Task: estimate the r²SCAN result for Lu substituting for Hf complexed with S substituting for O (Lu(Hf)–S(O)) in m-hafnium(IV) oxide (charge state +1, at the O site coordinated by 3 Hf at 2.04–2.14 Å) (remark: such values missed their lab check, which had only other elements).
Answer: Hf 4f binding energy shift from the defect-free crystal in the initial-state approximation, for one atom 2.6 Å from the defect centre (lower value of 2 site types at this distance) 0.19 eV, initial-state ΔE_B(Hf 4f) w.r.t. perfect crystal (one atom at r = 2.6 Å from defect center, higher-valued of 2 site types at this r) 0.27 eV, initial-state shift in Hf 4f core-electron binding energy (ΔCEBE) from its perfect-crystal value, for a single atom 3.4 Å from the defect center 0.24 eV and initial-state shift in Hf 4f core-electron binding energy (ΔCEBE) from its perfect-crystal value, for a single atom 4.0 Å from the defect center 0.43 eV